{"compound": "(101) surface of α-cristobalite SiO2 with 4.9 Q³ silanols/nm²", "system": "band of the symmetric C-H stretch of CH3 bonded to Si (3 modes per cell) at the reacting site before the step O-SiMe3* + HfCl4 → O-HfCl3* + SiMe3Cl (earlier: SiMe3(NMe2) binds at O-H and loses NMe2 as HNMe2), in-plane cell area of 1.6 nm²", "method": "r2SCAN+rVV10", "remark": "not checked against measurements", "IR intensity per cell with the field normal to the surface [km/mol]": 2.1}